{"compound": "BN", "space_group": "F-43m", "system": "extrinsic stacking fault on (111)", "method": "PBEsol on r2SCAN geometries", "change in electron potential energy across the fault in the direction of the cation face [eV]": 0.080}
{"compound": "regular hafnium-oxygen bond near the interface of amorphous HfO2 on amorphous InGaZn4O7", "system": "0.9 Å into the amorphous HfO2 from interface 1, total charge 0, reaction: Hf-O + H2 → Hf-H + H-O", "method": "HISS", "remark": "one path at one site in one model; an end point may not be fully relaxed; not checked against measurements", "energy of the final state with respect to the neutral site plus free H2 [eV]": 1.67}
{"compound": "the gas-phase reaction Cr(OAc)3 → Cr(OAc)2 + OAc", "method": "PBE0-D3(BJ)", "remark": "not checked against measurements", "bond-breaking enthalpy at 298 K [kJ mol⁻¹]": 325.7, "entropy of reaction at 298 K and 1 bar [J/(mol K)]": 196}
{"compound": "pseudomorphic gold on niobium (110)", "method": "r2SCAN+rVV10", "remark": "this method missed its lab check on wetting", "formation energy per atom of monolayer 1 relative to the unstrained bulk metal (negative = wetting) [eV]": -0.74, "differential formation energy per atom of monolayer 2 (reference: unstrained bulk metal) [eV]": -0.11, "differential formation energy per atom of monolayer 3 (reference: unstrained bulk metal) [eV]": 0.07, "γ(1 ML/substrate) − γ(bare substrate), with μ_metal = E_bulk [J/m²]": -1.56, "first-layer binding energy per atom with respect to isolated gas-phase atoms (positive if bound) [eV]": 4.56, "energy change per atom on swapping the first monolayer with the substrate's outermost layer [eV]": 0.90}
{"compound": "entrance-channel complex of the gas-phase SnCl4 + Al(C2H5)3 → Sn(C2H5)Cl3 + Al(C2H5)2Cl exchange reaction", "system": "total electron spin 0", "method": "r2SCAN-D4//ωB97X-D3(BJ)", "remark": "not checked against measurements", "298 K enthalpy referenced to the isolated reactants [kJ mol⁻¹]": -22.8}
{"compound": "aqueous cleavage of the Si-O bond of Si-OH at a corner of the cube Si8O12, whose other corners bear H (a cluster model of SiO2) by HF2⁻", "system": "explicit solvation by 3 further H2O, 1 mol dm⁻³ etchant, by an associative mechanism", "method": "r2SCAN-D4/SMD//B3LYP-D4", "remark": "this method missed its lab check", "maximum Gibbs energy rise from the reactants or any minimum to a later transition state at 25 °C [kJ mol⁻¹]": 52.9, "log₁₀(k_TST/s⁻¹) per bond (25 °C, [etchant] = 1 M)": 3.5}
{"compound": "Sc2C", "space_group": "P-3m1", "method": "r2SCAN+rVV10//rev-vdW-DF2", "remark": "not checked against measurements; counts from a magnetic state of an element, which rev-vdW-DF2 finds nonmagnetic", "ΔfG at T = 200 °C within the harmonic approximation [eV/atom]": -0.570, "ΔfG at T = 300 °C within the harmonic approximation [eV/atom]": -0.568, "ΔfG at T = 400 °C within the harmonic approximation [eV/atom]": -0.567}
{"compound": "monoclinic (P21/c) ZrO2 with Ba on 3.12% of the cation sites and compensating vacancies on 1.56% of the O sites", "system": "clamped to the polar phase's (001) plane at -3% biaxial strain, in its own lowest orientation, one quasi-random Zr31BaO63 cell", "method": "GGA-PBEsol", "remark": "not checked against measurements", "mean static k value at fixed strain": 19.7, "out-of-plane static permittivity at fixed strain, long axis along the film normal and twofold axis in plane": 17.2, "orientationally averaged ε∞": 5.35, "lowest principal clamped static permittivity ε^S": 16.8, "intermediate principal low-frequency dielectric constant at constant strain, ionic plus electronic": 20.7, "largest principal low-frequency dielectric constant, clamped (fixed strain)": 21.6}
{"compound": "gaseous ruthenium tetroxide (RuO4)", "system": "Ru atom (bonded to 4 O), isolated molecule", "method": "HSE06 ΔSCF on r2SCAN+rVV10 geometries", "remark": "its lab check passed, but lacked some of these elements; functionals disagree widely; less sure for a transition metal in a compound", "core-level Ru 3d5/2 binding-energy shift (relative to Ru bonded to 10 C in gaseous RuCp2) [eV]": 10.45}
{"compound": "gas-phase dissociative attachment (e + RhH(PF3)3 → PF3⁻ + RhH(PF3)2)", "method": "r2SCAN-D4//ωB97X-D3(BJ)", "remark": "not checked against measurements", "thermochemical threshold Eth(0 K) [eV]": 2.02}
{"compound": "sinoite (Si2N2O)", "system": "Al_Si center, charge 0, spin 1/2, about C1 symmetry, nucleus: Si with 1 O at 1.61 Å and 3 N at 1.71 to 1.76 Å, 1.76 Å from the atom with the most spin, mean of 2 alike", "method": "DD-PBE0 on HSE06 geometries", "atomic spin population (Voronoi partitioning) [electrons]": -0.003}
{"compound": "aqueous cleavage of the As-O bond of As(OH)2-OAs(OH)2 (a cluster model of the native oxide of a III-V compound of As) by H3PO4", "system": "explicit solvation by 3 extra waters, 1 molar etchant, direct channel, not via an adduct", "method": "r2SCAN-D4/SMD//B3LYP-D4", "remark": "this method missed its lab check; the change with temperature is unreliable", "log₁₀(k_TST/s⁻¹) per bond (80 °C, [etchant] = 1 M)": 3.7, "log₁₀(k_TST/s⁻¹) per bond (160 °C, [etchant] = 1 M)": 3.8}